r²SCAN+rVV10 predicts that the (010) surface of Hf3Sn in Cmcm has a work function of 4.0 eV. LDA predicts that a (001) slab of MgZr4N5 in #87 has a work function of 2.5 eV. r²SCAN gives a (112) slab of CeRhIn5 in #123 a work function of 4.0 eV. r²SCAN predicts that the (001) surface of Y2CuIn8 in P4/mmm has a work function of 4.3 eV. r²SCAN gives a (110) slab of ScCu2Al in #225 a work function of 3.8 eV. r²SCAN+rVV10 predicts that a (021) slab of ZrAu3 in #59 has a work function of 4.6 eV. r²SCAN predicts that a (150) slab of β-WB has a work function of 4.7 eV. r²SCAN predicts that a (001) slab of Sr3Nb2O7 in #139 has a work function of 1.8 eV. r²SCAN gives a (010) slab of NbMo in #65 a work function of 4.6 eV. r²SCAN predicts that a (112) slab of NbW2B4 in #71 has a work function of 4.6 eV. r²SCAN gives the (011) surface of Tb2Co2Al in Immm a work function of 3.0 eV. r²SCAN gives a (10-11) slab of AlB2-type BaGa2 in #191 a work function of 2.9 eV.